DFT results

With r2SCAN on r2SCAN+rVV10 geometries, we obtain for a surface Ni atom (bonded to 6 Al and 3 Ni, and to O of the adsorbate; 0.2 Å below the adsorbate-free surface's top heavy atom) beside intact adsorbed SO2 on clean NiAl(110) (adsorbed at an areal density of 1.08/nm²) a ground-state q<sub>Bader</sub>(Ni) of -1.31 e and a Q<sub>Bader</sub> of Ni (final state, incl. core-hole charge) of -0.62 e.

Calculations on a surface Ni atom (bonded to 4 Si, and to Cl of the adsorbate; 0.1 Å above the adsorbate-free surface's top heavy atom; one of 2 alike) beside reacted MoCl5 (split into Cl4Mo (on Ni and Si) and Cl (on Si)) on bare NiSi(010), in the setting Pnma, whose b is the shortest axis (coverage 0.89 per nm²) with r2SCAN on r2SCAN+rVV10 geometries (remark: the thin slab distorts; the surface is metastable, as it has a lower form; other products may be lower) yield a ground-state q<sub>Bader</sub>(Ni) of -0.40 e and a Q<sub>Bader</sub> of Ni (final state, incl. core-hole charge) of -0.01 e.

Calculations on nickel diffusing by the vacancy mechanism in TiB<sub>2</sub> (P6/mmm) (substitutional on the Ti site, paired with V_Ti) with r2SCAN meta-GGA yield a Bader charge of Ni in the lowest-energy configuration of 0.47 e, a μ(Ni) in the lowest-energy state of 0.48 μ_B, a ground-state relaxation volume of -2.8 Å³ and a minimum Ni-B distance in the ground state of 2.23 angstrom.

With r2SCAN+rVV10, we obtain for isolated Ni atom on substrate-free 1H-MoSe<sub>2</sub> single layer with a through-thickness Se divacancy, one Se atom missing from each face at the same lateral site (in its adsorbed configuration) a Bader charge on the Ni atom of -0.03 e, a Hirshfeld magnetic moment of Ni of 0.00 μ_B, a M<sub>tot</sub> of 0 μ_B and a shortest Ni–Mo distance d<sub>min</sub> of 2.46 angstrom.

Calculations on an Ni atom inserted into amorphous Al<sub>2</sub>O<sub>3</sub> (charge state q = 0, arithmetic mean over cells) with r2SCAN meta-GGA (remark: a learned potential made the glass) yield a Bader atomic charge of Ni at the migration starting point of -0.03 e, a total magnetic moment in the initial state of migration of 0 μ_B, a distance from Ni to its nearest atom at the start of migration of 1.86 angstrom and an elastic strain energy of the glass network at the start of migration of 0.77 eV.